Computed values

With r2SCAN+D3(BJ)+SOC, we obtain for Bi on the Sn site (site 3 of 3) in monoclinic S₄Se₄Sn₃Ti (Pm, monoclinic) (site fraction 1/6) (remark: doubtful: it includes the strain energy of another functional's geometry) a substitutional energy of 1.6 eV.
With SCAN, we obtain for Te on the Br site (next to 2 Be) in orthorhombic BeBr₃Cs (Cmc2₁, orthorhombic) (site fraction 1/18) (remark: doubtful: it includes the strain energy of another functional's geometry) a substitutional energy of 2.8 eV.
With GGA-PBEsol, we obtain for Ga on the As site in orthorhombic Ag₃AsS₄ (Pmn2₁, orthorhombic) (site fraction 1/4) a substitutional energy of -0.7 eV.
With BEEF-vdW, we obtain for Pt substituting for Ir in SrCa2LaIr (P2/m) (1 in 6) (remark: doubtful: it includes the strain energy of another functional's geometry) a substitutional energy of -1.0 eV.
With GGA-PBEsol, we obtain for Cl substituting for Te in In3SbTe2 (C2/m) (1 in 10) a substitutional energy of -0.6 eV.
With MS1, we obtain for Bi on the As site in tetragonal ordered RhNiAs₀.₅P₀.₅ (P4mm, tetragonal) (site fraction 1/4) (remark: doubtful: it includes the strain energy of another functional's geometry) a substitutional energy of 2.3 eV.
With GGA-PBEsol, we obtain for Sn substituting for Ta in M-YTaO4 (C2/c) (1 in 4) a substitutional energy of 6.8 eV.
Calculations on Sn on the Ga site (next to 6 Ga and 6 Ti) in trigonal Ga₂N₂TaTi₃ (P3m1, trigonal) (site fraction 1/8) with GGA-PBEsol yield a substitutional energy of 0.3 eV.
Calculations on As on the S site (site 3 of 5) in trigonal Hf₃S₅Te (P3m1, trigonal) (site fraction 1/20) with r²SCAN (remark: doubtful: it includes the strain energy of another functional's geometry) yield a substitutional energy of 2.7 eV.
Calculations on P on the O site in rock-salt BaO (Fm-3m, cubic) (site fraction 1/16) with HSE (remark: doubtful: it includes the strain energy of another functional's geometry) yield a substitutional energy of 5.9 eV.
With SevenNet-l3i5 (machine-learned potential), we obtain for Hf on the Y site (next to 3 N) in rhombohedral CN₃Y₈ (R-3m, rhombohedral) (site fraction 1/32) a substitutional energy of 0.1 eV.
Calculations on Bi on the Si site (site 4 of 6) in orthorhombic CGe₇Si₈ (Pmm2, orthorhombic) (site fraction 1/16) with HSE yield a substitutional energy of 1.6 eV.
Calculations on Se on the Br site in tetragonal BrCl₆Cs₂Cu (I4/mmm, tetragonal) (site fraction 1/4) with DFT-LDA (remark: doubtful: it includes the strain energy of another functional's geometry) yield a substitutional energy of -0.6 eV.
Calculations on Al substituting for In in wolframite-type InVO4 (P2/c) (1 in 4) with r²SCAN yield a substitutional energy of -2.8 eV.
With GGA-PBEsol, we obtain for S on the O site in hexagonal O₃Ru (P6₃22, hexagonal) (site fraction 1/18) a substitutional energy of 0.7 eV.
With r²SCAN, we obtain for Cd on the Ga site (12-fold site) in tetragonal CaGa₅Pt (P4/mmm, tetragonal) (site fraction 1/20) a substitutional energy of 0.1 eV.